clean Ru(0001) vs. amorphous SiO2 with 4.1 OH/nm², initial uptake of RuO4 after the inhibitor aniline (100 Pa; a layer with a one-molecule gap in each cell wherever it stays), gas-phase precursor at a pressure of 10 Pa; transition-state theory on optB88-vdW//r2SCAN+rVV10 (no better than guessing on published processes) (remark: r2SCAN+rVV10 missed its lab check on sticking probabilities; first steps on ideal surfaces, not a film's selectivity; one patch of a glass that a learned potential made; the limits are for a further step that takes 1 s or no time; the slab has a lower form; this approach missed its lab check on selectivity; uptake on Ru(0001) may be too high); lower limit of log10 of the uptake rate on Ru(0001) over that on SiO2 (150 °C) 10.1; lower limit of log10 of the uptake rate on Ru(0001) over that on SiO2 (250 °C) 9.0; lower limit of log10 of the uptake rate on Ru(0001) over that on SiO2 (350 °C) 8.2; upper limit of log10 of the uptake rate on Ru(0001) over that on SiO2 (150 °C) 22.2; upper limit of log10 of the uptake rate on Ru(0001) over that on SiO2 (250 °C) 21.1; upper limit of log10 of the uptake rate on Ru(0001) over that on SiO2 (350 °C) 20.3